DFT results

(010)-oriented monoclinic La$_3$NTeSe surface (space group P2$_1$/m, No. 11), film 6.3 angstroms in thickness | r2SCAN+SOC | WF 2.68 eV
HfVGe (space group P4/nmm), (100) surface, 3.7 Å film | r2SCAN | WF 3.91 eV
(001)-oriented orthorhombic Pd$_2$Ni surface (space group Immm, No. 71), film 12.2 angstroms in thickness | r2SCAN+rVV10 | WF 4.56 eV
(110)-oriented tetragonal Sc$_4$HfPd$_5$ surface (space group P4/mmm, No. 123), film 9.2 angstroms in thickness | PBEsol | WF 3.66 eV
Pd2Te2SeS, Br substituting for Se in a sheet, 1 in 4 | vdW-DF-cx (remark: doubtful) | WF 6.02 eV
(101)-oriented tetragonal LaPd$_4$Sn$_2$ surface (space group I4/mcm, No. 140), film 14.6 angstroms in thickness | WC | WF 3.86 eV
(11$\bar{2}$0)-oriented hexagonal BaPdAs surface (space group P$\bar{6}$m2, No. 187), film 10.8 angstroms in thickness | HSE06 | WF 3.37 eV
(010)-oriented monoclinic V$_2$Se$_3$ surface (space group Cm, No. 8), film 10.3 angstroms in thickness | PBEsol | WF 4.81 eV
Ca4Al2N (space group I41/amd), (110) surface, 8.5 Å film | r2SCAN | WF 2.74 eV
(001)-oriented monoclinic TiVSi$_4$ surface (space group C2/m, No. 12), film 21.2 angstroms in thickness | HSE06 | WF 4.30 eV
MgScCu2 (space group Fm-3m), (110) surface, 8.9 Å film | TM | WF 3.69 eV
CaY8 (space group I4/mmm), (110) surface, 15.0 Å film | BEEF-vdW | WF 2.94 eV
LaIrAl, (010) slab, film thickness ~8 Å, plane indexed on the ordered lattice, In replacing the outermost Al atoms | HSE06 | WF 3.39 eV
monoclinic Nb$_2$WS$_5$Se (space group Cm, No. 8), two-dimensional (2D) nanosheet, N = 2 layers | HSE06+D3(BJ) (remark: doubtful) | WF 6.26 eV
TiIr5 (space group Cmmm), (100) surface, 7.6 Å film | HSE06 | WF 5.06 eV
(110)-oriented tetragonal Ba$_4$Mg$_5$La surface (space group P4/mmm, No. 123), film 5.9 angstroms in thickness | HSE06 | WF 2.59 eV
monoclinic In$_2$Sb$_2$Se$_3$Te$_3$ (space group C2/m, No. 12), two-dimensional (2D) nanosheet, 1L | MVS | WF 5.60 eV
SrLaGa2 (space group P21/m), (010) surface, 8.7 Å film | HSE06 | WF 2.74 eV
LaPdSb$_2$, (100) slab, thickness ≈ 9 Å, As substituted for the outermost Sb | optPBE-vdW | WF 3.84 eV
PtAg, (10-11) film, about 9 Å thick ({20-21} on the underlying hexagonal axes), with Au for the outermost Ag | PBEsol | WF 5.22 eV
(110)-oriented orthorhombic Ni$_5$Ge surface (space group Cmme, No. 67), film 6.0 angstroms in thickness | HSE06 (remark: doubtful) | WF 4.60 eV
(11$\bar{2}$0)-oriented rhombohedral Hf$_2$WTiC$_4$ surface (space group R3m, No. 160), film 6.3 angstroms in thickness | HSE06 | WF 3.47 eV
TiNiAl$_2$, (001) slab, approximately 12 Å thick, indexed in the unit cell of the ordered structure | PBEsol | WF 4.07 eV
(100)-oriented tetragonal LaScP surface (space group I4/mmm, No. 139), film 6.3 angstroms in thickness | r2SCAN+SOC | WF 3.00 eV